Calculated properties

[r2SCAN+rVV10//rev-vdW-DF2] Mo(PhEt) adsorbed on Mo(110) precovered with 8.0 O per nm², 1.12 nm² cell, PhEt: ethylbenzene (remark: the same calculation in rev-vdW-DF2 missed its lab check on clean surfaces; it binds differently on the clean surface): adsorption energy difference from the bare surface (positive if weaker) = 1.05 eV
[RPBE//rev-vdW-DF2] H2 adsorbed on Ru(0001) precovered with 1.3 dmbd per nm², 1.59 nm² cell, dmbd: 2,3-dimethylbutadiene (remark: the same calculation in rev-vdW-DF2 missed its lab check on clean surfaces; it may split as it lands; the clean surface's cell may differ in width): adsorption energy difference from the bare surface (positive if weaker) = 0.08 eV